Crystal & Symmetry & Case & Theory & Computed band gap [eV] \\
\hline
CsHSe & R3m & - & sX-LDA & 3.13 \\
Mn4Co8SnPb3 & Pm-3m & - & GGA-PBEsol & 0.00 \\
YAlSi & - & (110) thin film, ~7 Å thick, indexed on the ordered crystal's axes, outermost Al replaced by In & HSE & 0.00 \\
La2ZnAs4 & P-4m2 & - & r²SCAN & 0.00 \\